Calculated properties

With r2SCAN, we obtain for cation-codoped polar orthorhombic HfO2 containing Y (9.38% of cation sites) and V (9.38% of cation sites) (no applied stress, one SQS realization with cell contents Hf26Y3V3O64) (remark: not checked against measurements) a unit-cell edge length a of 5.344 Å, a b lattice parameter of 5.030 Å and a lattice parameter c of 5.084 Å.

With PBEsol, we obtain for cation-codoped polar orthorhombic Hf0.5Zr0.5O2 containing La (3.12% of cation sites) and P (3.12% of cation sites) (no applied stress, one SQS realization with cell contents Hf15Zr15LaPO64) (remark: not checked against measurements) a unit-cell edge length a of 5.263 Å, a b lattice parameter of 5.048 Å and a lattice parameter c of 5.094 Å.

With LDA, we obtain for layered hexagonal (held flat) GaN with Mg on 25% of the cation sites and Sn on 25% of the cation sites (stress-free, one quasi-random Ga24Mg12Sn12N48 cell) (remark: not checked against measurements) a unit-cell edge length a of 3.454 Å and a lattice parameter c of 4.582 Å.

Calculations on Be-Zr codoped zincblende GaN with 16.7% and 16.7% of the cations replaced, respectively (no applied stress, one SQS realization with cell contents Ga32Be8Zr8N48) with r²SCAN+rVV10 (remark: not checked against measurements) yield a unit-cell edge length a of 4.491 Å.

With r²SCAN+rVV10, we obtain for AlN, layered hexagonal, buckling suppressed by constraint, Si dopant on 6.25% and compensating V_cation on 2.08% of cation sites (εxx = εyy = +1% referred to the wurtzite phase's (0001) plane, one SQS realization, Al44Si3N48) (remark: not checked against measurements) a unit-cell edge length a of 3.126 Å and a lattice parameter c of 4.359 Å.

Calculations on lithium fluoride (LiF) [Fm-3m, #225] with RPBE yield a lattice parameter along the a axis of 4.152 Å. Experimentally, it has a = 4.026 Å (cubic, 298 K, asymmetric X-ray film method).

Calculations on h-BN-like GaN with 8.33% In substitution on the cation sublattice, layers constrained to be planar (εxx = εyy = -1% referred to the wurtzite phase's (0001) plane, one SQS realization, Ga44In4N48) with PBEsol (remark: not checked against measurements) yield a unit-cell edge length a of 3.180 Å and a lattice parameter c of 5.296 Å.

Calculations on Zn0.67Mg0.33O, layered hexagonal, buckling suppressed by constraint, Ti dopant on 4.17% and compensating V_cation on 4.17% of cation sites (no applied stress, one SQS realization with cell contents Zn28Mg16Ti2O48) with PBEsol (remark: not checked against measurements) yield a unit-cell edge length a of 3.440 Å and a lattice parameter c of 4.371 Å.

Calculations on rock salt-type AlN:Ga,La (12.5% Ga, 12.5% La, relative to all cations) (no applied stress, one SQS realization with cell contents Al36Ga6La6N48) with r²SCAN+rVV10 (remark: not checked against measurements) yield a unit-cell edge length a of 4.346 Å.

With r²SCAN+rVV10, we obtain for Ca/Ti co-substituted AlN in the layered hexagonal phase, kept flat, with cation-site fractions of 16.7% and 16.7%, respectively (εxx = εyy = -2% referred to the wurtzite phase's (0001) plane, one SQS realization, Al32Ca8Ti8N48) (remark: not checked against measurements) a unit-cell edge length a of 3.185 Å and a lattice parameter c of 4.653 Å.

Calculations on a superlattice of alternating (110) layers of perovskite CaTiO3 and CaZrO3 (1/1 cation-layer repeat, stress σ = 0, SG P21/c, axes apc ≤ bpc) with r²SCAN+rVV10 (remark: not checked against measurements) yield a unit-cell edge length a of 3.893 Å, a b-axis lattice constant of 3.897 Å, a c of 3.976 Å, a V/Z of 60.28 Å3, a ⟨B–X–B⟩ angle (B = octahedral cation, X = bridging anion) of 148.1 ° and a max. cell-angle deviation from 90° of 1.6 °.

With r²SCAN+rVV10, we obtain for layered hexagonal (held flat) GaN with Nd on 25% of the cation sites (stress-free, one quasi-random Ga36Nd12N48 cell) (remark: not checked against measurements) a unit-cell edge length a of 3.495 Å and a lattice parameter c of 5.019 Å.

With RPBE, we obtain for sodium chloride (NaCl) [Fm-3m, #225] a lattice parameter along the a axis of 5.849 Å. When NaCl (Fm-3m) is measured, a = 5.64 Å (cubic).

With PBEsol, we obtain for polar orthorhombic (Pca21) HfO2 with La on 3.12% of the cation sites and H on 1.56% of the anion sites (no applied stress, one SQS realization with cell contents Hf31LaO63H) (remark: not checked against measurements) a unit-cell edge length a of 5.239 Å, a b lattice parameter of 5.035 Å and a lattice parameter c of 5.060 Å.

With r2SCAN, we obtain for rock-salt Zn0.67Mg0.33O with 4.17% Sc substitution and 2.08% compensating cation vacancies (both per cation site) (no applied stress, one SQS realization with cell contents Zn29Mg16Sc2O48) (remark: not checked against measurements) a unit-cell edge length a of 4.255 Å.

With r2SCAN, we obtain for wurtzite ZnO with Na on 16.7% of the cation sites and In on 16.7% of the cation sites (stress-free, one quasi-random Zn32Na8In8O48 cell) (remark: not checked against measurements) a unit-cell edge length a of 3.356 Å and a lattice parameter c of 5.289 Å.

Calculations on layered hexagonal (held flat) GaN with Be on 16.7% of the cation sites and Hf on 16.7% of the cation sites (stress-free, one quasi-random Ga32Be8Hf8N48 cell) with PBEsol (remark: not checked against measurements) yield a unit-cell edge length a of 3.303 Å and a lattice parameter c of 4.726 Å.

With PBEsol, we obtain for perovskite BaTiO3 with 2 La for Ba and 2 Sc for Ti in 8 formula units (one quasi-random cell, stress-free, space group Cm, pseudocubic axes a ≤ b ≤ c) (remark: not checked against measurements) a unit-cell edge length a of 4.000 Å, a b-axis lattice constant of 4.000 Å, a c of 4.001 Å, a V/Z of 64.00 Å3, a ⟨B–X–B⟩ angle (B = octahedral cation, X = bridging anion) of 171.3 ° and a max. cell-angle deviation from 90° of 0.3 °.

With PBEsol, we obtain for halite-structured Al0.67Sc0.33N with a cation-site Si occupancy of 2.08% and an anion-site C occupancy of 2.08% (no applied stress, one SQS realization with cell contents Al31Sc16SiCN47) (remark: not checked against measurements) a unit-cell edge length a of 4.212 Å.

Calculations on layered hexagonal (held flat) AlN with Zn on 16.7% of the cation sites and Zr on 16.7% of the cation sites (clamped to the wurtzite phase's (0001) plane at +2% biaxial strain, one quasi-random Al32Zn8Zr8N48 cell) with r²SCAN+rVV10 (remark: not checked against measurements) yield a unit-cell edge length a of 3.285 Å and a lattice parameter c of 4.524 Å.

With r²SCAN+rVV10, we obtain for polar orthorhombic (Pca21) Hf0.5Zr0.5O2 with Ta on 12.5% of the cation sites and N on 6.25% of the anion sites (no applied stress, one SQS realization with cell contents Hf14Zr14Ta4O60N4) (remark: not checked against measurements) a unit-cell edge length a of 5.238 Å, a b lattice parameter of 5.018 Å and a lattice parameter c of 5.055 Å.

Calculations on a BaTiO3-based perovskite alloy with 3 La on the Ba sublattice and 3 Al on the Ti sublattice per 8 formula units (Cm (No. 8), single SQS cell at zero stress, a ≤ b ≤ c in the pseudocubic setting) with r²SCAN+rVV10 (remark: not checked against measurements) yield a unit-cell edge length a of 3.905 Å, a b-axis lattice constant of 3.920 Å, a c of 3.920 Å, a V/Z of 59.99 Å3 and a ⟨B–X–B⟩ angle (B = octahedral cation, X = bridging anion) of 175.8 °.

Calculations on B-Gd codoped zincblende AlN with 8.33% and 8.33% of the cations replaced, respectively (no applied stress, one SQS realization with cell contents Al40B4Gd4N48) with r²SCAN+rVV10 (remark: not checked against measurements) yield a unit-cell edge length a of 4.385 Å.

With r²SCAN+rVV10, we obtain for layered hexagonal Zn0.67Mg0.33O (flatness imposed) with an S content of 2.08% on the anion sublattice (no applied stress, one SQS realization with cell contents Zn32Mg16O47S) (remark: not checked against measurements) a unit-cell edge length a of 3.448 Å and a lattice parameter c of 4.377 Å.

With r2SCAN, we obtain for Zn/Sn co-substituted GaN in the layered hexagonal phase, kept flat, with cation-site fractions of 8.33% and 8.33%, respectively (no applied stress, one SQS realization with cell contents Ga40Zn4Sn4N48) (remark: not checked against measurements) a unit-cell edge length a of 3.335 Å and a lattice parameter c of 4.796 Å.

With PBEsol, we obtain for layered hexagonal Al0.67Sc0.33N (layers constrained to be planar) co-doped with 8.33% Zn on the cation sublattice and 8.33% O on the anion sublattice (no applied stress, one SQS realization with cell contents Al28Sc16Zn4N44O4) (remark: not checked against measurements) a unit-cell edge length a of 3.432 Å and a lattice parameter c of 4.325 Å.

With PBEsol, we obtain for h-BN-like GaN with 16.7% In substitution on the cation sublattice, layers constrained to be planar (εxx = εyy = -3% referred to the wurtzite phase's (0001) plane, one SQS realization, Ga40In8N48) (remark: not checked against measurements) a unit-cell edge length a of 3.144 Å and a lattice parameter c of 6.011 Å.

Calculations on layered hexagonal (held flat) AlN with Mg on 8.33% of the cation sites and Zr on 8.33% of the cation sites (clamped to the wurtzite phase's (0001) plane at +1% biaxial strain, one quasi-random Al40Mg4Zr4N48 cell) with r²SCAN+rVV10 (remark: not checked against measurements) yield a unit-cell edge length a of 3.206 Å and a lattice parameter c of 4.436 Å.

Calculations on Mg/Ge co-substituted AlN in the layered hexagonal phase, kept flat, with cation-site fractions of 4.17% and 4.17%, respectively (no applied stress, one SQS realization with cell contents Al44Mg2Ge2N48) with r2SCAN (remark: not checked against measurements) yield a unit-cell edge length a of 3.302 Å and a lattice parameter c of 4.163 Å.

With r2SCAN, we obtain for vacancy-compensated Sc-doped Pca2₁ ZrO2, Sc on 12.5% of cation sites and vacancies on 3.12% of O sites ((001) film, 0% biaxial strain, one Zr28Sc4O62 SQS) (remark: not checked against measurements) a unit-cell edge length a of 5.251 Å, a b lattice parameter of 5.074 Å and a lattice parameter c of 5.114 Å.

Calculations on rock salt ZnO with S on 4.17% of the anion sites (supercell of Zn48O46S2, σij = 0 for all components) with r²SCAN+rVV10 (remark: not checked against measurements) yield a unit-cell edge length a of 4.293 Å.

With r²SCAN+rVV10, we obtain for Mg/Ti co-substituted AlN in the layered hexagonal phase, kept flat, with cation-site fractions of 8.33% and 8.33%, respectively (εxx = εyy = -2% referred to the wurtzite phase's (0001) plane, one SQS realization, Al40Mg4Ti4N48) (remark: not checked against measurements) a unit-cell edge length a of 3.084 Å and a lattice parameter c of 4.516 Å.